formula  system  functional  remark  absolute IR intensity A per cell (E-field perpendicular to the surface) [km/mol]
α-cristobalite SiO2(101) with 4.9 single silanols per nm²  band of the Hf-O stretch of OH bonded to Hf (mixed with the bend of OH bonded to Hf; one mode per cell) at the reacting site before the step O-HfCl(OH)2* + H2O → O-Hf(OH)3* + HCl (earlier: HfCl4 binds at O-H and loses Cl as HCl, then H2O replaces the grafted group's Cl with OH, releasing HCl (twice)), 1.6 nm² cell  rev-vdW-DF2  not checked against measurements  3.0
otherwise hydrogen-saturated 2×1 silicon (001) surface  band of the rock of SiH3 bonded to Si (2 modes per cell) at the reacting site after the step Si2H6(g) → SiH3* + SiH3* (at the two atoms of one dimer (bare Si and bare C)), in-plane cell area of 2.4 nm²  DFT (PBEsol)  not checked against measurements; the product may have lower forms  0.0
amorphous InGaZnO₄ with a surface OH density of 6.9 nm⁻²  band of the bend of OH bonded to Ga and In (the higher in wavenumber of 2 such; one mode per cell) at the reacting site before the step O-ZrCl3* + H2O → O-ZrCl2(OH)* + HCl (earlier: ZrCl4 binds at O-H and loses Cl as HCl), in-plane cell area of 1.2 nm²  DFT (PBEsol)  not checked against measurements; one small patch, and a learned potential made the glass; other bonds also changed, which the equation doesn't show  14
ruthenium(0001) carrying a quarter monolayer of oxygen in hcp hollows, (2×2)  band of the C-H stretch of CH3 bonded to N (mixed with the antisymmetric C-H stretch of CH3 bonded to N; the 2nd highest in wavenumber of 4 such; 2 modes per cell) at the reacting site after the step Hf(NMe2)4 → Hf(NMe2)3* + NMe2*, in-plane cell area of 1.0 nm²  DFT (PBEsol)  not checked against measurements; the product may have lower forms  50
(0001) face of beta-Si₃N₄ carrying 6.0 NH₂ sites and 6.0 NH sites per nm²  band of the umbrella of CH3 bonded to C (mixed with the wag of CH2 bonded to C and N; 2 modes per cell) at the reacting site before the step N-Hf(NH2)(NEtMe)2* + NH3 → N-Hf(NH2)2(NEtMe)* + HNEtMe (earlier: Hf(NEtMe)4 binds at N-H and loses NEtMe as HNEtMe, then NH3 replaces the grafted group's NEtMe with NH2, releasing HNEtMe), in-plane cell area of 1.5 nm²  rev-vdW-DF2  not checked against measurements  0.3
OH-terminated monoclinic HfO₂(001) (7.6 bridging OH nm⁻²)  band of the antisymmetric Hf-O stretch of O bonded to two Hf and Mo (mixed with the antisymmetric Mo-O stretch of O bonded to two Hf and Mo; the higher in wavenumber of 2 such; one mode per cell) at the reacting site after the step O-H* + O-MoO2Cl* → (O)2MoO2* + HCl (earlier: MoO2Cl2 binds at O-H and loses Cl as HCl), in-plane cell area of 1.1 nm²  rev-vdW-DF2  not checked against measurements; the product may have lower forms  2.7